First-principles data

Formula	Space group	Theory	Remark	Result
CdC7H2O6·3H2O	P1, #1	r²SCAN	-	hole effective mass at 18° from the c* axis 2.2 m_0; mh* at 16° from [1−10] 4.2 m_0; mh* at 12° from [110] 22 m_0
Y5AgGa2	I4/mcm, #140	r²SCAN	-	formation enthalpy -0.47 eV/atom
Cs2Hg2SnBr4	I4/mmm, #139	r²SCAN+rVV10	-	real dielectric function ε1(633 nm) 4.3; absorptive part ε2 of the complex permittivity for 633 nm light 0.15
Na2CrPuSe4	P2/m, #10	r²SCAN	-	net magnetization 1.00 μB/atom
Mg2In3TiS8	R-3m	r²SCAN	-	in-plane (ab) electron effective mass 1.6 m_0; effective mass of electrons along the crystallographic c axis 0.52 m_0
MnFe2Pd5	Pbam	r²SCAN	-	N_3d(EF) of Mn in states/(eV·Mn atom) 0.13; N_3d(EF) of Fe in states/(eV·Fe atom) 0.80; N_4d(EF) of Pd in states/(eV·Pd atom) 0.14
La2Ir3PdAl4	P-4m2, #115	r²SCAN	metallic, and in good metals electrons carry most of the heat	B/G 4.03; compressional wave velocity 4.31 km s⁻¹; transverse speed of sound 1.86 km s⁻¹; average sound speed v_avg 2.10 km s⁻¹; Debye temperature θD 234 K; minimum phonon thermal conductivity 0.63 W/(m K)
Ra(IO3)2	C2/c, #15	r²SCAN shifted to the HSE06 gap	-	index of refraction for b-polarized light (589 nm) 1.83; index of refraction at 589 nm for light polarized 16° from the c-axis 1.87; 589 nm refractive index along an indicatrix axis inclined at 55° to a 1.96
Sn2GeF8	C2/m, #12	r²SCAN+SOC	-	spin splitting ΔEVB 0.00 meV; valence-band spin-splitting coefficient α 0.00 eV Å; SOC-induced conduction-band spin splitting 0.00 meV; conduction band spin splitting parameter αc 0.00 eV Å
Y2NiGe3	Pmm2	r²SCAN	-	unscreened plasma frequency 3.45 eV; root-mean-square Fermi velocity 4.66 ×10⁵ m/s; ρ·λ 20.5 ×10⁻¹⁶ Ω m²; lowest plasma frequency ωp 2.93 eV; largest principal plasma frequency 3.92 eV; best-axis ρλ 17.2 ×10⁻¹⁶ Ω m²
MgRh2Bi	P4/mmm, #123	r²SCAN	-	volume per atom 16.8 Å³/atom
Ta4GaGeC2	P-6m2, #187	r²SCAN	-	mean interband ε″ (800–2500 nm) 36
Rh2ZnSn	Fm-3m, #225	r²SCAN	metallic, and in good metals electrons carry most of the heat	B/G 6.53; compressional wave velocity 4.62 km s⁻¹; transverse speed of sound 1.65 km s⁻¹; average sound speed v_avg 1.87 km s⁻¹; Debye temperature θD 226 K; minimum phonon thermal conductivity 0.73 W/(m K)
MgRh3B2	P6/mmm, #191	r²SCAN	-	reflectance at a wavelength of 450 nm 43 %; reflectance at a wavelength of 550 nm 53 %; reflectance at a wavelength of 633 nm 55 %; reflectance at a wavelength of 650 nm 55 %
Na3CrPu2Te6	C2/m, #12	r²SCAN+rVV10	-	volume per atom 30.4 Å³/atom
TmFe6Ge6	Immm, #71	r²SCAN	-	D(EF) 0.36 per eV per atom